compound	space group	case	method	result
ZrSnO₄	Cmmm	-	HSE06	calculated energy band gap 3.90 eV
K₃SnTe₃	P2₁/c	119Sn Mössbauer spectroscopy	r²SCAN+rVV10	isomer shift (IS) at the Sn site relative to CaSnO₃ or SnO₂ 1.86 mm/s; ΔEQ(Sn) 0.41 mm/s; electric field gradient Vzz at Sn -4.93 ×10²¹ V/m²; electric field gradient asymmetry η at the tin nucleus 0.18
CaRh₃O₄	Pm-3n	-	r2SCAN	density of electronic states at εF 0.52 per eV per atom
Tb₄Ni₁₃C₄	Cmmm	-	r2SCAN	L* value 77; CIE a* 2; CIELAB b* 3; C* (CIELAB color) 3